[r2SCAN] La₂Ru₅B₄ (lanthanum ruthenium boride) (Fmmm): volume = 14.4 Å3/atom
[r2SCAN] CaHo₂Ni₂ intermetallic (C2/m): volume = 23.2 Å3/atom
[r2SCAN] LiTmS₂ (lithium thulium sulfide) (P4/mmm): volume = 19.4 Å3/atom
[optB86b-vdW] Li₃OCl (P4/nmm): volume = 12.4 Å3/atom
[r2SCAN] AcGaGe (actinium gallium germanide) (P6/mmm): volume = 25.9 Å3/atom
[r2SCAN] NdNiPbSn intermetallic (Cmcm): volume = 23.8 Å3/atom
[PBE] V₉Pt intermetallic (R3̄m): volume = 13.6 Å3/atom
[r2SCAN+rVV10] AcPtSn intermetallic (I4₁md): volume = 27.5 Å3/atom